Calculated properties

GaSe, neutral Se vacancy (V_Se) in a sheet, 64-atom cell
functional: GGA-PBE
thickness d from the bottommost to the topmost atom: 5.082 Å
average outward movement of the atoms coordinating the defect site: -0.266 Å
maximum host-atom displacement Δr_max: 0.347 Å

V2Cl3Br3, S substituting for Cl in a sheet, 8.33% S
functional: r²SCAN
thickness d from the bottommost to the topmost atom: 2.879 Å
mean distance between the dopant and its 2 nearest neighbours: 2.236 Å